Computed values

According to PET-MAD-S 1.6 (machine-learned potential), Sn₄CaS₅ (No. 71) has a largest normal-mode wavenumber at the simulation cell's Brillouin-zone center of 235.1 cm⁻¹. According to r²SCAN, Ni₃CoTe₄O₄ (No. 107) (remark: doubtful) has a largest normal-mode wavenumber at the simulation cell's Brillouin-zone center of 592.3 cm⁻¹. At the GGA-PBEsol level, Mg₂TeSe (No. 123) shows a largest normal-mode wavenumber at the simulation cell's Brillouin-zone center of 246.5 cm⁻¹ and an energy relative to the composition-weighted average of MgSe and MgTe in their Fm3̄m forms of 53.66 meV/atom. At the PET-OMat-S (machine-learned potential) level, LaNi4Ge (Cmmm) shows a largest normal-mode wavenumber at the simulation cell's Brillouin-zone center of 279.2 cm⁻¹. According to r²SCAN, SnSrBa₂O (No. 123) has a largest normal-mode wavenumber at the simulation cell's Brillouin-zone center of 209.1 cm⁻¹. According to HSE, SrCaPb2TeSeS2 (Pm) has a largest normal-mode wavenumber at the simulation cell's Brillouin-zone center of 212.8 cm⁻¹ and an energy relative to the composition-weighted average of SrCaPb₂TeS₃ and SrCaPb₂TeSe₃ in their Pm forms of -9.024 meV/atom. At the r2SCAN+D3(BJ) level, Zn2BrCl3 (Fmm2) shows a largest normal-mode wavenumber at the simulation cell's Brillouin-zone center of 304.6 cm⁻¹ and an energy relative to the composition-weighted average of ZnCl₂ and ZnBr₂ in their P42/nmc forms of 2.975 meV/atom. At the BEEF-vdW level, Fr2CsRbPt2H4 (Amm2) shows a largest normal-mode wavenumber at the simulation cell's Brillouin-zone center of 1861 cm⁻¹ and an energy relative to the composition-weighted average of Fr₃CsPt₂H₄ and CsRb₃Pt₂H₄ in their Amm2 forms of 4.506 meV/atom. At the r²SCAN level, cubic BaCl₂ shows a largest normal-mode wavenumber at the simulation cell's Brillouin-zone center of 165.5 cm⁻¹. At the MACE-MPA-0+D3(BJ) (machine-learned potential) level, In₅P₃SO₂ (No. 25) shows a largest normal-mode wavenumber at the simulation cell's Brillouin-zone center of 471.1 cm⁻¹. According to GGA-PBEsol, Ca₃SeSiC₂ (No. 65) has a largest normal-mode wavenumber at the simulation cell's Brillouin-zone center of 1094 cm⁻¹. At the HSE level, Na₂Rb₃I₅ (No. 71) shows a largest normal-mode wavenumber at the simulation cell's Brillouin-zone center of 163.2 cm⁻¹. At the HSE level, CaSr₃Se₄ (No. 65) shows a largest normal-mode wavenumber at the simulation cell's Brillouin-zone center of 199.6 cm⁻¹. At the r²SCAN level, InAlS₃ (No. 9) shows a largest normal-mode wavenumber at the simulation cell's Brillouin-zone center of 502.1 cm⁻¹ and an energy relative to the composition-weighted average of In₂S₃ and Al₂S₃ in their I41md forms of -4.563 meV/atom. According to SevenNet-l3i5+D3(BJ) (machine-learned potential), TiAs₂O₆F₂ (No. 164) has a largest normal-mode wavenumber at the simulation cell's Brillouin-zone center of 988.5 cm⁻¹. According to HSE, BaSr2CaTe4 (Cmmm) has a largest normal-mode wavenumber at the simulation cell's Brillouin-zone center of 175.1 cm⁻¹ and an energy relative to the composition-weighted average of Ba₃CaTe₄ and Sr₃CaTe₄ in their Cmmm forms of -3.925 meV/atom.